{"compound": "Ga4HgSb4Te", "space_group": "R3m, #160", "system": "calculated at 600 K", "method": "r2SCAN+rVV10", "frequency below which heat is carried (50%) [cm-1]": 58, "frequency below which heat is carried (90%) [cm-1]": 91}
{"compound": "chalcopyrite GaAlAs2", "space_group": "I-42d", "system": "at 300 K", "method": "r2SCAN meta-GGA", "frequency below which heat is carried (50%) [cm-1]": 49, "frequency below which heat is carried (90%) [cm-1]": 114}
{"compound": "MnCu2SiS4", "space_group": "I-42m, #121", "system": "calculated at 600 K", "method": "r2SCAN meta-GGA", "frequency below which heat is carried (50%) [cm-1]": 36, "frequency below which heat is carried (90%) [cm-1]": 73}
{"compound": "Mo2PrTlO8", "space_group": "P4/nnc, #126", "system": "calculated at 300 K", "method": "r2SCAN meta-GGA", "frequency below which heat is carried (50%) [cm-1]": 82, "frequency below which heat is carried (90%) [cm-1]": 309}
{"compound": "Ni2Ti2GeSb", "space_group": "I-42d, #122", "system": "calculated at 600 K", "method": "r2SCAN meta-GGA", "frequency below which heat is carried (50%) [cm-1]": 74, "frequency below which heat is carried (90%) [cm-1]": 161}
{"compound": "Sr3Te2Se", "space_group": "P-3m1, #164", "system": "calculated at 300 K", "method": "r2SCAN+rVV10", "frequency below which heat is carried (50%) [cm-1]": 59, "frequency below which heat is carried (90%) [cm-1]": 106}
{"compound": "Ga5MnLa3O14", "space_group": "P321, #150", "system": "calculated at 300 K", "method": "r2SCAN+U", "frequency below which heat is carried (50%) [cm-1]": 63, "frequency below which heat is carried (90%) [cm-1]": 282}
{"compound": "ZnAs2O4", "space_group": "P4_2/mbc, #135", "system": "calculated at 300 K", "method": "r2SCAN meta-GGA", "frequency below which heat is carried (50%) [cm-1]": 46, "frequency below which heat is carried (90%) [cm-1]": 273}
{"compound": "BiSrLi", "space_group": "Pnma, #62", "system": "calculated at 300 K", "method": "r2SCAN+rVV10", "frequency below which heat is carried (50%) [cm-1]": 45, "frequency below which heat is carried (90%) [cm-1]": 75}
{"compound": "FeAsP", "space_group": "Pmn2_1, #31", "system": "calculated at 600 K", "method": "r2SCAN meta-GGA", "frequency below which heat is carried (50%) [cm-1]": 133, "frequency below which heat is carried (90%) [cm-1]": 273}
{"compound": "MgCuBaF7", "space_group": "P2_1/c, #14", "system": "calculated at 300 K", "method": "r2SCAN meta-GGA", "frequency below which heat is carried (50%) [cm-1]": 44, "frequency below which heat is carried (90%) [cm-1]": 140}
{"compound": "SnCrAgSe2S2", "space_group": "Imm2, #44", "system": "calculated at 300 K", "method": "r2SCAN meta-GGA", "frequency below which heat is carried (50%) [cm-1]": 31, "frequency below which heat is carried (90%) [cm-1]": 93}
{"compound": "HfNiF6", "space_group": "R-3, #148", "system": "calculated at 300 K", "method": "r2SCAN+U", "frequency below which heat is carried (50%) [cm-1]": 60, "frequency below which heat is carried (90%) [cm-1]": 174}
{"compound": "TiAl3Mg2S8", "space_group": "R-3m, #166", "system": "calculated at 600 K", "method": "r2SCAN meta-GGA", "frequency below which heat is carried (50%) [cm-1]": 66, "frequency below which heat is carried (90%) [cm-1]": 201}
{"compound": "ThAg2P2", "space_group": "P-3m1", "system": "at 600 K", "method": "r2SCAN meta-GGA", "frequency below which heat is carried (50%) [cm-1]": 44, "frequency below which heat is carried (90%) [cm-1]": 111}
{"compound": "OsCoBaO6", "space_group": "P312, #149", "system": "calculated at 600 K", "method": "r2SCAN+U", "frequency below which heat is carried (50%) [cm-1]": 57, "frequency below which heat is carried (90%) [cm-1]": 190}
{"compound": "GaBiCaB2O7", "space_group": "Cmm2, #35", "system": "calculated at 600 K", "method": "r2SCAN meta-GGA", "frequency below which heat is carried (50%) [cm-1]": 66, "frequency below which heat is carried (90%) [cm-1]": 412}
{"compound": "NaErGeO4", "space_group": "Pnma", "system": "at 300 K", "method": "r2SCAN meta-GGA", "frequency below which heat is carried (50%) [cm-1]": 53, "frequency below which heat is carried (90%) [cm-1]": 127}
{"compound": "Al2Be3Si6O18 beryl", "system": "calculated at 600 K", "method": "r2SCAN meta-GGA", "frequency below which heat is carried (50%) [cm-1]": 88, "frequency below which heat is carried (90%) [cm-1]": 258}
{"compound": "Sr2Fe3O3S2", "space_group": "Pbam", "system": "at 300 K", "method": "r2SCAN meta-GGA", "frequency below which heat is carried (50%) [cm-1]": 72, "frequency below which heat is carried (90%) [cm-1]": 264}
{"compound": "spinel In2CdS4", "system": "calculated at 600 K", "method": "r2SCAN meta-GGA", "frequency below which heat is carried (50%) [cm-1]": 30, "frequency below which heat is carried (90%) [cm-1]": 101}
{"compound": "PdGeO4", "space_group": "C2/m, #12", "system": "calculated at 300 K", "method": "r2SCAN+rVV10", "frequency below which heat is carried (50%) [cm-1]": 98, "frequency below which heat is carried (90%) [cm-1]": 233}
{"compound": "ZnMgTe2", "space_group": "I-42d, #122", "system": "calculated at 300 K", "method": "r2SCAN+rVV10", "frequency below which heat is carried (50%) [cm-1]": 28, "frequency below which heat is carried (90%) [cm-1]": 65}
{"compound": "Mg2Na3P5O16", "space_group": "P2/c, #13", "system": "calculated at 300 K", "method": "r2SCAN meta-GGA", "frequency below which heat is carried (50%) [cm-1]": 58, "frequency below which heat is carried (90%) [cm-1]": 266}